1. Na4SiSe4 (I-42m, No. 121): r²SCAN bulk modulus 22 GPa
2. W3ReSi8 (P4/mmm): r²SCAN bulk modulus 237 GPa
3. antiperovskite Co3MgC (Pm-3m, No. 221): r²SCAN bulk modulus 183 GPa
4. MnRu (Pm-3m): r²SCAN bulk modulus 207 GPa
5. W2EuSi2N (P4/mmm, No. 123): r²SCAN bulk modulus 181 GPa
6. Re4Nb3HfC2 (P4mm, No. 99): r²SCAN bulk modulus 286 GPa
7. ZrTiTe4 (P2/m): r²SCAN bulk modulus 20 GPa
8. Cu3O4 (Fd-3m, No. 227): PBE bulk modulus 161 GPa
9. FeAl2CrO6 (Pc): r2SCAN+U bulk modulus 236 GPa
10. TaOs2Zn (Fm-3m): PBE bulk modulus 259 GPa
11. Ba2P7Br (P21/m): r²SCAN bulk modulus 31 GPa
12. NbLiB3 (R-3m, No. 166): r²SCAN bulk modulus 80 GPa
13. CoAuCl3 (R-3c): r²SCAN bulk modulus 58 GPa
14. CdPbPo2 (R-3m): r2SCAN+rVV10 bulk modulus 47 GPa
15. BeNb2GdB5 (P63/mmc, No. 194): r²SCAN bulk modulus 224 GPa
16. BePtSc (P63/mmc, No. 194): r²SCAN bulk modulus 124 GPa